{"formula": "ScPt2Ag", "sg": "P4/mmm", "xc": "PET-MAD-S 1.6 (machine-learned potential)", "elastic constant C44 [GPa]": 75.59, "ν_VRH": 0.312, "vL (polycrystal) [km/s]": 4.187, "speed of sound (shear waves, polycrystal) [km/s]": 2.190, "ΘD (elastic) [K]": 287.2}
{"formula": "L12 UIr3", "xc": "r²SCAN", "elastic constant C44 [GPa]": 140.8, "ν_VRH": 0.299, "vL (polycrystal) [km/s]": 4.748, "speed of sound (shear waves, polycrystal) [km/s]": 2.544, "ΘD (elastic) [K]": 333.6, "experiment": "Debye temperature = 293 K (AuCu3 type, polycrystal, calorimetric, low-temperature specific heat)"}
{"formula": "FeNi9Zn2", "sg": "P4/mmm", "xc": "PET-OMat-S (machine-learned potential)", "elastic constant C44 [GPa]": 116.8, "ν_VRH": 0.304, "vL (polycrystal) [km/s]": 5.663, "speed of sound (shear waves, polycrystal) [km/s]": 3.007, "ΘD (elastic) [K]": 447.0}
{"formula": "rock-salt LaS", "xc": "r²SCAN", "elastic constant C44 [GPa]": 24.70, "ν_VRH": 0.285, "vL (polycrystal) [km/s]": 5.037, "speed of sound (shear waves, polycrystal) [km/s]": 2.761, "ΘD (elastic) [K]": 311.3, "experiment": "Debye temperature = 276 K (NaCl type, calorimetric, from specific heat at helium temperatures)"}
{"formula": "Ba4SbTe2I", "sg": "I4/mmm", "xc": "PET-MAD-S 1.6+D3(BJ) (machine-learned potential)", "elastic constant C44 [GPa]": 10.71, "ν_VRH": 0.250, "vL (polycrystal) [km/s]": 3.183, "speed of sound (shear waves, polycrystal) [km/s]": 1.838, "ΘD (elastic) [K]": 172.8}
{"formula": "CdInBiTe", "sg": "R3m", "case": "at the lattice parameters of CdInSbTe", "xc": "SevenNet-0+D3(BJ) (machine-learned potential)", "elastic constant C44 [GPa]": 4.92, "ν_VRH": 0.442, "vL (polycrystal) [km/s]": 2.859, "speed of sound (shear waves, polycrystal) [km/s]": 0.924, "ΘD (elastic) [K]": 95.68}
{"formula": "Pb3Au2Zn2P4", "sg": "P-3m1", "xc": "PET-OMat-S (machine-learned potential)", "elastic constant C44 [GPa]": 26.25, "ν_VRH": 0.335, "vL (polycrystal) [km/s]": 3.345, "speed of sound (shear waves, polycrystal) [km/s]": 1.665, "ΘD (elastic) [K]": 197.9}
{"formula": "ordered Hg0.25Zn0.75Se", "sg": "P-4m2", "xc": "Stillinger-Weber (force field)", "elastic constant C44 [GPa]": 26.40, "ν_VRH": 0.322, "vL (polycrystal) [km/s]": 3.892, "speed of sound (shear waves, polycrystal) [km/s]": 1.996, "ΘD (elastic) [K]": 230.6}
{"formula": "In2TiF6", "sg": "P-3m1", "xc": "PET-MAD-S 1.6 (machine-learned potential)", "remark": "doubtful: the cell is unstable against strain in DFT", "elastic constant C44 [GPa]": 14.20, "ν_VRH": 0.367, "vL (polycrystal) [km/s]": 3.504, "speed of sound (shear waves, polycrystal) [km/s]": 1.607, "ΘD (elastic) [K]": 214.0}
{"formula": "ZrCrIr6", "sg": "P4/mmm", "xc": "MACE-MPA-0 (machine-learned potential)", "elastic constant C44 [GPa]": 220.1, "ν_VRH": 0.254, "vL (polycrystal) [km/s]": 5.425, "speed of sound (shear waves, polycrystal) [km/s]": 3.115, "ΘD (elastic) [K]": 417.3}
{"formula": "ordered Hg0.25Cd0.75S0.25Te0.75", "sg": "R3m", "xc": "MACE-MPA-0 (machine-learned potential)", "elastic constant C44 [GPa]": 10.53, "ν_VRH": 0.339, "vL (polycrystal) [km/s]": 3.022, "speed of sound (shear waves, polycrystal) [km/s]": 1.491, "ΘD (elastic) [K]": 153.6}
{"formula": "Ba3ZnAs2O", "sg": "P4/mmm", "xc": "GGA-PBEsol", "elastic constant C44 [GPa]": -0.88}